Pt (Fm-3m) | GGA-PBEsol | elastic constant C44 80.59 GPa | Poisson's ratio (Hill average) 0.392 | longitudinal speed of sound in a polycrystal 4.212 km/s | transverse speed of sound in a polycrystal 1.777 km/s | elastic Debye temperature 242.7 K; vs experiment: C44 76 GPa (fcc), Poisson's ratio 0.397, longitudinal speed of sound 3900 m/s (298 K), transverse speed of sound 1.67 km/s (polycrystal, 293 K), Debye temperature 240 K (fcc)
tetragonal TiSiSe (P4/nmm) | GGA-PBEsol | elastic constant C44 97.57 GPa | Poisson's ratio (Hill average) 0.204 | longitudinal speed of sound in a polycrystal 6.753 km/s | transverse speed of sound in a polycrystal 4.117 km/s | elastic Debye temperature 540.3 K
NiAs-type nickel(II) selenide | PET-OMat-S (machine-learned potential) | elastic constant C44 23.45 GPa | Poisson's ratio (Hill average) 0.385 | longitudinal speed of sound in a polycrystal 4.445 km/s | transverse speed of sound in a polycrystal 1.920 km/s | elastic Debye temperature 259.6 K
cubic AuAgLi2 (Fm-3m), constrained to the AuAgZn2 lattice | GGA-PBEsol | elastic constant C44 37.40 GPa | Poisson's ratio (Hill average) 0.387
PtS (P42/mmc), at 2.5 GPa | PET-OMAD-S (machine-learned potential) | elastic constant C44 24.03 GPa | Poisson's ratio (Hill average) 0.413 | longitudinal speed of sound in a polycrystal 4.174 km/s | transverse speed of sound in a polycrystal 1.608 km/s | elastic Debye temperature 207.4 K
Sc2C (P-3m1) | GGA-PBEsol | elastic constant C44 -3.73 GPa
tetragonal RuIrGeV (P4mm) | MACE-MPA-0 (machine-learned potential) | elastic constant C44 53.53 GPa | Poisson's ratio (Hill average) 0.366 | longitudinal speed of sound in a polycrystal 5.084 km/s | transverse speed of sound in a polycrystal 2.339 km/s | elastic Debye temperature 326.7 K
trigonal TiTaC (P3m1) | PET-OMat-S (machine-learned potential) (remark: doubtful: the cell is unstable against strain in DFT) | elastic constant C44 53.41 GPa | Poisson's ratio (Hill average) 0.302 | longitudinal speed of sound in a polycrystal 5.461 km/s | transverse speed of sound in a polycrystal 2.909 km/s | elastic Debye temperature 405.8 K
Au3Pb (Pm-3m) | vdW-DF | elastic constant C44 11.55 GPa | Poisson's ratio (Hill average) 0.444 | longitudinal speed of sound in a polycrystal 2.440 km/s | transverse speed of sound in a polycrystal 0.774 km/s | elastic Debye temperature 93.02 K
trigonal CdBeSSe (P3m1) | PET-OMat-S (machine-learned potential) | elastic constant C44 22.58 GPa | Poisson's ratio (Hill average) 0.304 | longitudinal speed of sound in a polycrystal 4.595 km/s | transverse speed of sound in a polycrystal 2.440 km/s | elastic Debye temperature 291.8 K
tetragonal NbRuRhAl (P4mm) | PET-OMat-S (machine-learned potential) | elastic constant C44 89.92 GPa | Poisson's ratio (Hill average) 0.343 | longitudinal speed of sound in a polycrystal 5.781 km/s | transverse speed of sound in a polycrystal 2.829 km/s | elastic Debye temperature 384.6 K
trigonal ordered Cd0.5Zn0.5S (P3m1) | PET-OMAD-S (machine-learned potential) | elastic constant C44 20.17 GPa | Poisson's ratio (Hill average) 0.342 | longitudinal speed of sound in a polycrystal 4.597 km/s | transverse speed of sound in a polycrystal 2.251 km/s | elastic Debye temperature 269.1 K